First-principles data

the reaction MoO(OH)F2* + H* → MoOF2* + H2O* on Mo(110) by optB88-vdW//rev-vdW-DF2 (remark: this method puts whole depositions too far uphill) → reaction energy with each species adsorbed separately 1.20 eV
a-In–Ga–Zn–O with cation ratio In:Ga:Zn = 5:1:3, O atom (bonded to 1 In, 1 Ga and 2 Zn; 3.85 Å from the defect) at interstitial H (charge -1; as a hydroxyl; nearest metals Zn at 2.4 Å, In at 2.5 Å, In at 2.6 Å, In at 2.9 Å and In at 3.1 Å) by LAK on r²SCAN geometries (remark: such values missed their lab check; a learned potential made the glass; it may ionize in a larger cell; metals trap two of the electrons, and in HSE06 such forms are almost never as stable as charge +1; includes a lasting rearrangement of the glass) → C_Q(¹⁷O) -2.32 MHz
Al2O3 film on the Si(001) substrate, Al atom (bonded to 6 O at 1.82 to 2.28 Å; 3.7 Å into the amorphous Al2O3 from the interface) in a stack by r²SCAN ΔSCF on HSE06 geometries (remark: atoms' shifts narrowly missed their lab check; one small model of the interface; the frozen core made Al's shifts 12% off in test molecules) → Al 2p core-level shift with respect to the mean binding energy in the a-Al2O3 interior 0.14 eV
adsorbate-free cubic-phase TaN(100) with structural distortion, F atom (bonded to Ta of the surface; one of 3 alike) of reacted ClF3 (split into Cl (on Ta) and 3 × F (on Ta)), adsorption density 0.65 nm⁻² by r²SCAN on r²SCAN+rVV10 geometries (remark: the thin slab distorts; the surface is metastable, as it has a lower form; other products may be lower) → Q_Bader of F (ground state) -0.68 e, Bader charge of F with the core hole (hole charge included) 0.01 e, screening electrons gained by the adsorbate with the core hole (Bader count, which overstates charge transfer) 0.36